First-principles data

OH-terminated m-HfO₂(-111) (terminal OH: 2.3 nm⁻², bridging OH: 2.3 nm⁻²), surface O atom (bonded to H and Hf, and to Ti of the adsorbate; 0.1 Å above the adsorbate-free surface's top heavy atom) beside intact adsorbed TiF4, adsorbed at an areal density of 0.76/nm² | HSE06 ΔSCF on r2SCAN+rVV10 geometries (remark: its lab check passed, but had no case like this) | O 1s core-level binding energy (CLBE, from the surface's pre-adsorption vacuum level, aligned to one measured peak): 537.17 eV | ΔBE(O 1s) vs. the substrate peak: 1.98 eV
amorphous In-Ga-Zn oxide (In:Ga:Zn = 5:1:3), Ga atom (bonded to 4 O; 2.78 Å from the defect) at interstitial H (charge -1; as a hydroxyl; nearest metals Zn at 2.3 Å, Zn at 2.4 Å, In at 2.5 Å, Zn at 2.7 Å and Ga at 2.8 Å) | DFT (r2SCAN) (remark: such values missed their lab check; a learned potential made the glass; the structure isn't a minimum in HSE06; it may ionize in a larger cell; metals trap two of the electrons, and in HSE06 such forms are almost never as stable as charge +1; includes a lasting rearrangement of the glass) | ⁷¹Ga C_Q: 8.0 MHz | asymmetry parameter of the nuclear quadrupole interaction: 0.47
m-ZrO₂, F at an interstitial site paired with Cl on the O site, charge +1, spin 1/2, on the O site with 3 Zr at a mean 2.09 Å, about C1 symmetry, nucleus: F with 3 Zr at 2.19 to 2.50 Å, 1 O at 2.40 Å and 1 Cl at 2.49 Å, part of the defect, 3.96 Å from the atom with the most spin | r2SCAN on HSE06 geometries (remark: this charge is never the stable one) | spin density integrated over the atom's Voronoi cell: 0.008 electrons
CHCHCHCHCHCH* dissociation to 2 CHCHCH* on Ir(100) | harmonic transition-state theory on r2SCAN+rVV10//rev-vdW-DF2 (remark: the same calculation in rev-vdW-DF2 missed its lab check on barriers) | 200 °C forward rate constant, log10(k/s⁻¹): -0.2 | 300 °C forward rate constant, log10(k/s⁻¹): 2.2 | 400 °C forward rate constant, log10(k/s⁻¹): 4.0 | common logarithm of the rate constant of the back reaction in s⁻¹ per site, at 300 °C and unit coverages: -2.8
gaseous SiCl2(CO), name: carbonyldichlorosilicon | G0W0@ωB97X-D3(BJ)//ωB97X-D3(BJ) | BE of occupied level 1 (levels counted from the highest, degeneracies grouped): 9.7 eV | BE of occupied level 2 (levels counted from the highest, degeneracies grouped): 11.5 eV | BE of occupied level 3 (levels counted from the highest, degeneracies grouped): 12.0 eV | BE of occupied level 4 (levels counted from the highest, degeneracies grouped): 12.4 eV | BE of occupied level 5 (levels counted from the highest, degeneracies grouped): 13.0 eV | BE of occupied level 6 (levels counted from the highest, degeneracies grouped): 13.9 eV
pristine Mo(110) slab, band of the Mo-C stretch of CH3 bonded to In and Mo (one mode per cell) at the reacting site after the step InMe3 → InMe2* + Me*, cell area 1.1 nm² | DFT (PBEsol) (remark: not checked against measurements; the product may have lower forms) | IR intensity per cell with the field normal to the surface: 4.3 km/mol
defect complex of C_O and H near the interface of amorphous Al₂O₃ on amorphous InGaZnO₄, a-InGaZnO₄ side of interface 1, d = 1.2 Å | hybrid DFT (HSE06) (remark: one site in one model; includes a wider rearrangement of the stack; the passivant doesn't stay bonded at the defect; not checked against measurements) | binding energy E_b referenced to an isolated H atom, positive for a bound state, with the defect charge unchanged at +2: 2.73 eV | binding energy E_b referenced to an isolated H atom, positive for a bound state, with the defect charge unchanged at +1: 2.85 eV
cubic SrTiO₃ (Pm-3m) containing 6.2×10²⁰ cm⁻³ substitutional H on O sites (1.23% site fraction), neutral dopants in a periodic supercell, undoped r2SCAN lattice parameters, without SOC | TASK on r2SCAN geometries (remark: the same calculation in HSE06 missed its lab check) | Fermi energy referenced to the VBM: 2.908 eV | electron optical effective mass: 0.778 m0 | Drude plasma frequency: 1.05 eV
fully strained Al₀.₂₅Ga₀.₇₅N on (0001) GaN, Al atom (bonded to 3 N at 1.87 to 1.91 Å; 1.9 Å from the defect's centre; 1.0 Å into the Al0.25Ga0.75N from the interface at the N face (000-1) of GaN) at an N vacancy (charge 0; spin moment 1 μB; 1.6 Å into the Al0.25Ga0.75N from the interface at the N face (000-1) of GaN) in a stack | PBEsol ΔSCF on HSE06 geometries (remark: atoms' shifts narrowly missed their lab check; one small model of the interface; the alloy is an ordered stand-in; the mean of any spin-split line; includes a move of the unpaired electrons, which photoemission may not show; the frozen core made Al's shifts 12% off in test molecules) | E_B(Al 2p, with defect) − E_B(Al 2p, same atom without defect): 0.03 eV
(10-14) FeCl₂, reaction Fe* + Cl* + Hhfac(g) → Fe(hfac)* + HCl(g) at a top Fe atom (originally bonded to 5 Cl), 1.50 nm² surface cell | r2SCAN+rVV10 (remark: not checked against measurements) | ligand uptake energy (negative = exothermic): 0.20 eV
α-cristobalite SiO₂(101) with 4.9 Q³ silanols/nm², O atom (in C5H5FeO3; bonded to O and C; one of 2 alike) of the adsorbed product of the step O-Fe(C5H5)* + O3 → O-Fe(C5H5O3)* (earlier: FeCp2 binds at O-H and loses Cp as CpH), adsorbed at an areal density of 0.61/nm² | r2SCAN on r2SCAN+rVV10 geometries (remark: the product may have lower forms) | Bader effective charge of oxygen in the ground state: -0.53 e | peak-to-peak variation of the initial-state oxygen 1s shift among like atoms: 0.14 eV
O diffusion in Rh toward the stepped (211) surface, O coverage 9.9 nm⁻² (7 per cell), least strongly bound atom, lowest-energy site at depth 2.15–4.3 Å → lowest-energy subsurface site at depth ≤ 2.15 Å, others stay on the surface | r2SCAN+rVV10 on rescaled rev-vdW-DF2 geometries (remark: not checked against measurements; the slab may have a lower magnetic state; a whole plane shifted sideways, so it may depend on the slab's size; a lower route may have been missed; not the effective barrier, as the route passes a lower minimum that would trap the atom) | E_TS − E_IS without zero-point energy: 1.34 eV
reaction HF* → F* + H* on Ru/Si-terminated CsCl-type RuSi(110) precovered with 14.4 F per nm², surface cell area 0.97 nm² | harmonic transition-state theory on RPBE//rev-vdW-DF2 (remark: the layer has a lower arrangement that the search missed; the surface itself rearranges; counts from the reactant's rearranged layer; the search may have missed a lower arrangement of the layer; may include a further rebuilding of the surface; the layer is metastable) | log10 of the reactive sticking coefficient at 300 °C, neglecting site blocking by the layer: -17.9
amorphous InZnO_x (In/Zn = 1/1), Zn atom (bonded to 4 O; 2.58 Å from the defect) at interstitial H (charge -1; as a hydroxyl; nearest metals In at 2.6 Å, Zn at 2.6 Å, In at 2.6 Å, In at 2.9 Å and Zn at 2.9 Å) | LAK on r2SCAN geometries (remark: such values missed their lab check; a learned potential made the glass; metals trap two of the electrons, and in HSE06 such forms are almost never as stable as charge +1; includes a lasting rearrangement of the glass) | QCC C_Q for Zn-67: -23.7 MHz
ZrSi₂ in Cmcm, orthorhombic, randomly distributed substitutional F on Si sites, concentration 9% on the silicon sublattice, 5.9 per 100 sites overall | DFT (PBEsol) (remark: many defects may have changed form on relaxing) | mass per unit volume: 4.92 g cm⁻³ | volume change relative to the perfect crystal with the same number of lattice sites (uncertainty at least 0.5 percentage points): 0.5 %
(110)-oriented rutile SnO₂ with a bare surface, reaction Sn* + iPrOH(g) → Sn(OiPr)* + H* (on O) at a top Sn atom (originally bonded to 5 O), 1.29 nm² surface cell | RPBE//r2SCAN+rVV10 (remark: not checked against measurements; a state may be metastable; sensitive to the slab's thickness) | ligand uptake energy (negative = exothermic): -0.72 eV
Si in Fd-3m, cubic, decohesion at a (100) layer of antimony atoms substituting for silicon, Sb coverage 1.69 atoms nm⁻² or 1 per 4 primitive 1×1 cells, no net cell charge, cleavage through a 1.36 Å interlayer gap | DFT (r2SCAN) | unrelaxed E_sep (opening δ = 2.2 Å): 3.721 J/m2 | decohesion energy for complete rigid separation: 4.036 J/m2
[Hf(C₂O₄)₂(OH)₂(H₂O)]2- (solvent: water), pentagonal bipyramidal, singlet, ligand bound by 4 carboxyl O; ligand, in any protonation state: oxalate | ωB97M-V/SMD//B3LYP-D4 with no outer waters | minimum Wiberg bond order between Hf and a carboxyl O of the ligand: 0.41 | maximum Hf–O(carboxyl) Wiberg bond index (WBI): 0.47 | Hf–hydroxido Wiberg BO: 0.77 | Hf–O(water) Wiberg bond order: 0.32
amorphous In-Ga-Zn oxide (In:Ga:Zn = 1:3:6), O atom (bonded to 2 Ga and 1 Zn; 3.08 Å from the defect) (the higher in coupling of 2 such) at an O vacancy (charge +2; the missing O was bonded to 1 Ga and 3 Zn; nearest metals Ga at 2.0 Å, Zn at 2.1 Å, Zn at 2.7 Å, Zn at 2.8 Å and Ga at 3.4 Å) | DFT (r2SCAN) (remark: such values missed their lab check; a learned potential made the glass) | ¹⁷O quadrupole coupling constant (C_Q): 5.63 MHz | asymmetry parameter of the nuclear quadrupole interaction: 0.79
intermediate in the aqueous cleavage of the Si-N bond of Si(CH₃)₃-NHSiH₃ (a cluster model of SiCN) by water (helped by NH₃), 3 further explicit waters, etchant at 1 mol/L, associative path; at this point: adduct | B3LYP-D4/C-PCM | Si–N distance to the leaving group: 1.946 Å | silicon–oxygen distance in the new bond: 2.000 Å | entering group–reaction centre–leaving group bond angle: 174 degrees
ordered Hf₀.₅Zr₀.₅O₂ in Pc, monoclinic, Si on the Hf site paired with N on the O site, polar orthorhombic phase, Hf and Zr in alternate (001) planes, charge 0, spin 1/2, on the O site with 2 Hf and 1 Zr at a mean 2.11 Å, about C1 symmetry, nucleus: Zr with 6 O at 2.11 to 2.31 Å and 1 N at 2.32 Å, 2.32 Å from the atom with the most spin | PBEsol on HSE06 geometries (remark: this charge is never the stable one) | ⁹¹Zr nuclear quadrupole coupling constant (NQCC): -30.0 MHz | spin density integrated over the atom's Voronoi cell: -0.005 electrons
Ga vacancy with added 2 H near the interface of SiO2 on the polar faces of GaN, depth 3.3 Å in the GaN, Ga-polar (0001) face against SiO₂, interface 1 | hybrid DFT (HSE06) (remark: one site in one model; a broken-symmetry spin state) | total spin magnetic moment (q = +1): 0.00 μB | maximum Hirshfeld spin moment on a single atom (N), charge state +1: -0.79 μB
amorphous InGaO_x (In/Ga = 1/5), Ga atom (bonded to 4 O; 3.60 Å from the defect) at an O vacancy holding one H (charge -1; as H on metal; the missing O was bonded to 1 In and 2 Ga; nearest metals Ga at 1.8 Å, In at 2.1 Å, Ga at 2.1 Å, Ga at 3.4 Å and Ga at 3.6 Å) | LAK on r2SCAN geometries (remark: such values missed their lab check; a learned potential made the glass; metals trap two of the electrons, and in HSE06 such forms are almost never as stable as charge +1) | ⁷¹Ga C_Q: 23.1 MHz
single Hf atom adsorbed on monolayer 1T-SnS₂ | r2SCAN+rVV10 (remark: this method missed its lab check on barriers; may depend on the cell and k-mesh) | hopping diffusion barrier E_hop along the lowest-barrier direction: 0.793 eV